{"formula": "Cs₂TiPAs", "sg": "Immm", "xc": "GGA-PBE", "formation energy [eV atom⁻¹]": -0.27}
{"formula": "TiSi", "sg": "Cmmm", "experiment": "TiSi (orthorhombic, Pnma): formation enthalpy = -39.2 kcal/mol", "xc": "r²SCAN", "formation energy [eV atom⁻¹]": -0.53}